First-principles data

Nb2PdAl3(11-20) [#194] was studied in r2SCAN meta-GGA, where its E_surf equals 2.2 J m⁻².

The (0001) surface of Ra2Mg(BO3)2 [R-3m] was studied in r2SCAN meta-GGA, where its E_surf equals 0.4 J m⁻².

ordered ZnTe0.25S0.75 [#215] was studied in at 0 K, r2SCAN+rVV10, where its largest clamped electro-optic coefficient equals 2.00 pm/V, its clamped (n³r)_max equals 29.9 pm/V and its highest ratio of constant-strain n³r to relative permittivity along the field equals 3.25 pm/V.

Within r2SCAN meta-GGA, Zr6CuBi2 [#189] is found to have a line resistivity at 8 nm linewidth and 300 K (square cross-section, r2SCAN) of 32.3 uOhm cm.